Calculated properties

According to PBEsol, a single rhodium adatom at the B-type step edge, with its triangular microfacet, on hafnium (0001) (remark: the same calculation in r2SCAN+rVV10 missed its lab check on metal adatoms) has an adsorption energy at the step's foot, from the free atom (negative if bound) of -8.104 eV.
According to RPBE, a single Pd atom adsorbed at an A-type, square-microfaceted step of Co(0001) (remark: the same calculation in r2SCAN+rVV10 missed its lab check on metal adatoms) has an adsorption energy at the step's foot, from the free atom (negative if bound) of -3.598 eV.
According to RPBE, a single zirconium adatom at the B-type step edge, with its triangular microfacet, on rhodium (111) (remark: the same calculation in r2SCAN+rVV10 missed its lab check on metal adatoms) has an adsorption energy at the step's foot, from the free atom (negative if bound) of -7.590 eV.
At the r2SCAN+rVV10 level, a single hafnium adatom at the B-type step edge, with its triangular microfacet, on silver (111) (remark: this method missed its lab check on metal adatoms; the adatom is metastable, as it's lower once it enters or rearranges the surface) shows an adsorption energy at the step's foot, from the free atom (negative if bound) of -4.379 eV.
According to RPBE, a single hafnium adatom at the B-type step edge, with its triangular microfacet, on ruthenium (0001) (remark: the same calculation in r2SCAN+rVV10 missed its lab check on metal adatoms) has an adsorption energy at the step's foot, from the free atom (negative if bound) of -7.004 eV.
According to RPBE, a single tungsten adatom at the B-type step edge, with its triangular microfacet, on rhenium (0001) (remark: the same calculation in r2SCAN+rVV10 missed its lab check on metal adatoms) has an adsorption energy at the step's foot, from the free atom (negative if bound) of -6.798 eV.
At the PBEsol level, a single Hf adatom at a close-packed step of W(110) (remark: the same calculation in r2SCAN+rVV10 missed its lab check on metal adatoms) shows an adsorption energy at the step's foot, from the free atom (negative if bound) of -7.967 eV.
According to r2SCAN+rVV10, a single Ag adatom at an A step (with a square microfacet) of Ti(0001) (remark: this method missed its lab check on metal adatoms) has an adsorption energy at the step's foot, from the free atom (negative if bound) of -3.618 eV.
At the RPBE level, a single Sn atom adsorbed at an A-type, square-microfaceted step of Pd(111) (remark: the same calculation in r2SCAN+rVV10 missed its lab check on metal adatoms; the slab's magnetism may be an artefact) shows an adsorption energy at the step's foot, from the free atom (negative if bound) of -4.898 eV.
According to r2SCAN+rVV10, a single In atom adsorbed at an A-type, square-microfaceted step of Au(111) (remark: this method missed its lab check on metal adatoms) has an adsorption energy at the step's foot, from the free atom (negative if bound) of -3.611 eV.
At the RPBE level, a single niobium adatom at the B-type step edge, with its triangular microfacet, on copper (111) (remark: the same calculation in r2SCAN+rVV10 missed its lab check on metal adatoms; the adatom is metastable, as it's lower once it enters or rearranges the surface; functionals disagree on its spin) shows an adsorption energy at the step's foot, from the free atom (negative if bound) of -3.958 eV.
At the RPBE level, a single Al adatom at an A step (with a square microfacet), with Cu in every second site of its edge, of Al(111) (remark: the same calculation in r2SCAN+rVV10 missed its lab check on metal adatoms; the added element's arrangement is assumed) shows an adsorption energy at the step's foot, from the free atom (negative if bound) of -3.019 eV.